Simulation summary

Within r2SCAN, CsSnAsF6 (R3m) is found to have a net magnetic moment of 0.00 μB per atom.